First-principles data

MACE-MPA-0 (machine-learned potential) predicts that tetragonal Ag₂CdSe₄ (I4₁/a, tetragonal) (at 8 gigapascals) has a volume of 21.0 Å³/atom. DFT-PBEsol predicts that triclinic Cd₂Mg₃ZnO₆ (P1, triclinic) has an elastic Debye temperature of 375.3 K. r2SCAN+rVV10 gives PtTeI2 (P21/m) a mean distance from the I site to its first shell of neighbours of 2.761 Å. PET-OMAD-S (machine-learned potential) gives orthorhombic Y₃Ag₂ (Cmmm, orthorhombic) a shear modulus (Hill average) of 21.18 GPa, a Young's modulus (Hill average) of 56.70 GPa, a Poisson's ratio (Hill average) of 0.339, a longitudinal speed of sound in a polycrystal of 3.710 km/s, a transverse speed of sound in a polycrystal of 1.833 km/s and an elastic Debye temperature of 208.4 K. DFT (LDA) predicts that trigonal In₅GaAs₂Sb₄ (P3m1, trigonal) has a calculated band gap of 0.00 eV. DFT-HSE06 predicts that Ta2NbTiN4 (Pmm2) has a calculated band gap of 0.00 eV. MACE-MPA-0 (machine-learned potential) gives CoB (Pnma) (+0.8% biaxial strain in the (001) plane) (remark: without LO-TO splitting) a top optical phonon of 638 cm-1. DFT-PBEsol gives hexagonal W₂GeC (P6₃/mmc, hexagonal) a bulk modulus of 252 GPa. DFT (LDA) predicts that cubic Cs₂PdH₆ (Fm3̄m, cubic) has an energy of formation of -0.38 eV/atom. optB88-vdW predicts that CrB3 (R-3m) has an energy of formation of -0.26 eV/atom. DFT-HSE06 predicts that tetragonal CaAg₂SiTe₄ (I4̄2m, tetragonal) has a calculated smallest direct gap of 2.015 eV. MS2 gives hexagonal Ti₆InGe (P6̄m2, hexagonal) a density of states within about 0.2 eV of the Fermi level of 0.757 states/eV per atom. PET-OMAD-S (machine-learned potential) predicts that monoclinic Hg₂Zn₂STe₂Se (Pm, monoclinic) has a shear modulus (Hill average) of 17.68 GPa, a Young's modulus (Hill average) of 47.47 GPa, a Poisson's ratio (Hill average) of 0.342, a longitudinal speed of sound in a polycrystal of 3.288 km/s, a transverse speed of sound in a polycrystal of 1.610 km/s and an elastic Debye temperature of 178.7 K. DFT-r2SCAN predicts that orthorhombic YCoAl₂ (Cmcm, orthorhombic) has a lattice constant a of 4.003 Å, a lattice constant b of 10.16 Å, a lattice constant c of 6.947 Å, a density of 4.745 g/cm³, a mean distance to the nearest neighbour of 2.536 Å and a shortest distance from Al to its first shell of neighbours of 2.453 Å. DFT-r2SCAN gives monoclinic PdCu₂ (C2/m, monoclinic) (remark: without LO-TO splitting) a top optical phonon of 243 cm-1. DFT-r2SCAN predicts that orthorhombic MoPAs (Cmc2₁, orthorhombic) (under biaxial strain of -1.5% in the (001) plane) has a lattice constant a of 3.155 Å, a lattice constant b of 11.34 Å, a lattice constant c of 5.210 Å, a density of 7.195 g/cm³, a mean distance to the nearest neighbour of 2.343 Å and a shortest distance from P to its first shell of neighbours of 2.286 Å. DFT-r2SCAN predicts that orthorhombic caesium peroxide (Cmce, orthorhombic) (+0.75% [010] uniaxial strain) has a lowest optical phonon at the zone centre (negative if imaginary) of 35.71 cm⁻¹, a mean electronic relative permittivity of 3.027 and a long-wavelength refractive index (mean over directions) of 1.740. DD-RSH-CAM gives monoclinic distrontium diphosphate (C2/m, monoclinic) a calculated smallest direct gap of 9.598 eV. DFT-PBEsol gives tetragonal MoRuNi₂ (I4/mmm, tetragonal) a lowest optical phonon at the zone centre (negative if imaginary) of 128.0 cm⁻¹, a resistivity from phonons at 300 K (in the basal plane) of 35.94 μΩ cm, a resistivity from phonons at 300 K (along c) of 36.28 μΩ cm, an electron-phonon coupling constant λ of 0.919 and an electrons' mean free path at 300 K of 2.172 nm. DFT-r2SCAN gives Ti2Si3C5 (P3m1) (remark: doubtful) a mean electron mass of 1.49 m_e. PET-OMat-S (machine-learned potential) gives tetragonal Mn₄Pd₃Pt (P4/mmm, tetragonal) (remark: not the ground state) a lowest optical phonon at the zone centre (negative if imaginary) of 60.39 cm⁻¹. DFT-HSE06 predicts that WAl5 (P6322) (remark: doubtful: it includes the strain energy of another functional's geometry) has an energy of formation of -0.18 eV/atom. r2SCAN+D3(BJ) gives rhombohedral Ba₂OS (R3̄m, rhombohedral) (remark: doubtful: it includes the strain energy of another functional's geometry) an energy of formation of -2.55 eV/atom. BEEF-vdW predicts that orthorhombic Ca₈N₂P₂TeSe (Amm2, orthorhombic) has a volume of 24.1 Å³/atom. DFT-PBEsol predicts that Mg3Ga (I4/mmm) has a density of states within about 0.2 eV of the Fermi level of 0.408 states/eV per atom and a mean Fermi velocity of 10.13 10⁵ m/s. DFT-r2SCAN gives rhombohedral In₃Al₂AsSb₄ (R3m, rhombohedral) (remark: without LO-TO splitting) a top optical phonon of 348 cm-1. DFT-r2SCAN predicts that monoclinic TaMn₂S₆ (C2/m, monoclinic) has a net moment of 0.58 μB/atom. DFT-PBEsol gives Al2SnSe (I-42d) (remark: doubtful) a static permittivity of 16.6. DFT-PBEsol gives tetragonal CaPdGa₆ (P4/mmm, tetragonal) a volume of 18.5 Å³/atom. DFT-HSE06 gives W5Au (Cmmm) a density of states within about 0.2 eV of the Fermi level of 0.344 states/eV per atom. r2SCAN+SOC gives cubic Ti₃Ag (Pm3̄n, cubic) (under biaxial strain of -1% in the (001) plane) a density of states within about 0.2 eV of the Fermi level of 1.086 states/eV per atom, an energy relative to the unstrained cell of 2.610 meV/atom and a mean in-plane stress, positive in tension of -2.585 GPa. AM05 predicts that tetragonal AgCoB (P4/nmm, tetragonal) has a density of states within about 0.2 eV of the Fermi level of 0.383 states/eV per atom.